First-principles data

Crystal; Space group; Case; Method; Remark; Result
TiN(001)–amorphous HfO2–TiN(001) junction; -; "Ti atom (bonded to 1 H at 1.77 Å and 6 N at 2.11 to 2.17 Å; bonded to the added H; 2.1 Å into the electrode from the electrode's outer plane) at interstitial H (3.2 Å into the electrode from the electrode's outer plane) in a stack"; DFT (r2SCAN); "one small model of the interface; the stack has a lower, rebuilt form"; net atomic charge of Ti from Bader analysis of the ground state 1.80 e
Ti atom inserted into amorphous Al2O3; -; charge 0, mean over cells; DFT (r2SCAN); a learned potential made the glass; "Bader charge on the titanium (Ti) atom at the migration transition state 1.16 e; transition-state total magnetic moment for migration 2 μB; shortest interatomic distance to Ti at the migration transition state 2.06 Å; distortion energy of the amorphous matrix at the saddle point for migration 8.01 eV"
orthorhombic ZrSi2; Cmcm, orthorhombic; Ti diffusing by the vacancy mechanism, on Zr's site, paired with a vacancy of Zr, axes c < a < b; DFT (r2SCAN); -; "q_Bader(Ti) at the transition state 1.04 e; Ti magnetic moment at the saddle point 0 μB; relaxation volume at the saddle point 13.1 Å^3; d_min(Ti-Si) at the TS 2.30 Å; d_min(Ti-Zr) at the TS 2.97 Å"
amorphous Ta2O5 between TiN(001) electrodes with 5.2 more O per nm²; -; "Ti atom (bonded to 1 O at 1.80 Å and 4 N at 1.98 to 2.28 Å; 2.3 Å from the defect's centre; in the electrode's outer plane) at an N vacancy (in the electrode's outer plane) in a stack"; DFT (r2SCAN); one small model of the interface; net atomic charge of Ti from Bader analysis of the ground state 1.93 e
OH-terminated amorphous Al2O3 (7.2 OH nm⁻²); -; Ti atom (bonded to 4 O, and to O of the surface) of intact adsorbed Ti(OiPr)4, coverage 0.45 per nm²; r2SCAN on r2SCAN+rVV10 geometries; "one small patch, and a learned potential made the glass; the surface is metastable, as it has a lower form; a bond of the surface opens; less sure, as electrons probably drifted into a level that the hole pulls down"; "final-state Bader charge of Ti, including the core-hole charge 2.04 e; Bader electrons gained by the adsorbate upon core-hole creation (overestimates the charge transfer) 0.26"
tetragonal Ru2Al3; I4/mmm, tetragonal; Ti diffusing by the vacancy mechanism, on Ru's site, paired with a vacancy of Ru; DFT (r2SCAN); a structure wasn't relaxed in its final electronic state; "Bader charge on Ti in the most stable configuration 1.11 e; magnetic moment of Ti in the lowest-energy state 0 μB; defect relaxation volume in the ground state 4.2 Å^3; shortest Ti–Ru interatomic distance in the most stable configuration 2.48 Å; shortest Ti–Al interatomic distance in the most stable configuration 2.68 Å"
extra Ti atom in porous organosilicate dielectric (SiCOH) with 2 CH3 : 3 Si; -; charge +1, mean over cells; DFT (r2SCAN); the glass is a bond-switching model; "Bader charge of Ti at the start of migration 1.78 e; M_tot at the migration IS 1 μB; shortest interatomic distance to Ti in the initial state of migration 1.74 Å; strain energy of the amorphous host at the initial state of the hop 6.46 eV"
(001)-oriented anatase TiO2 after surface hydroxylation (4.7 × 10¹⁴ terminal OH groups/cm²); -; "surface Ti atom (bonded to 6 O, and to O of the adsorbate; 3.9 Å below the adsorbate-free surface's top heavy atom) beside adsorbed atomic O, coverage 0.78 per nm²"; r2SCAN on r2SCAN+rVV10 geometries; "the real surface's full reconstruction is left out; a bond of the surface opens"; "Bader atomic charge q(Ti) in the electronic ground state 2.32 e; final-state Bader charge of Ti, including the core-hole charge 2.10 e"